DFT results

Calculations on a single Pt adatom on Mo(110) (unreacted with the surface) with RPBE (remark: the same calculation in r2SCAN+rVV10 missed its lab check) yield an atomic binding energy to the surface, referenced to the atom in vacuum (positive if bound) of 5.69 eV.

Calculations on an isolated pair of neutral C and Ru atoms (lowest electronic state found, relative to the separate atoms) with scalar-relativistic PBE0 (remark: not checked against measurements) yield a potential energy of interaction with the atoms 1 Å apart of 25.03 eV, a potential energy of interaction with the atoms 1.1 Å apart of 10.53 eV, a potential energy of interaction with the atoms 1.2 Å apart of 2.296 eV, a potential energy of interaction with the atoms 1.3 Å apart of -2.302 eV and a potential energy of interaction with the atoms 1.4 Å apart of -4.698 eV.

Calculations on the reaction N-H* + WF6 → N-WF5* + HF (first ligand exchange) on β-Si3N4 (0001) surface with NH2 and NH densities of 6.0 and 6.0 nm⁻², respectively (1.50 nm² cell) with ωB97M-V//r²SCAN+rVV10 (remark: not checked against measurements; other bonds change too) yield an energy of adsorption before reaction, with negative values for bound states of -1.00 eV, a reaction energy from separated reactants to separated products of -0.69 eV, a reaction energy from separated reactants to adsorbed products, before desorption of -0.66 eV and a ΔE_des of the gaseous product of -0.04 eV.

Calculations on an O atom (neighbours Ga at 1.80 Å (which has 4 O), Ga at 1.96 Å (6 O), In at 2.09 Å (5 O)) in amorphous mixed oxide of indium, gallium and zinc in the atomic proportions 1:1:2 (defect-free, quenched sample 2, 1 eV broadening, energy scale calibrated to ZnO's measured peak) with LAK with a full core hole on r²SCAN geometries (remark: not checked against measurements; a learned potential made the glass) yield an oxygen K-edge photoabsorption cross section at peak 1 of 3 of 0.97 Mb, an O K-edge XAS peak cross-section (peak 2 of 3) of 0.71 Mb and an O K-edge XAS peak height (absolute cross section, 3rd of 3 peaks) of 0.46 Mb.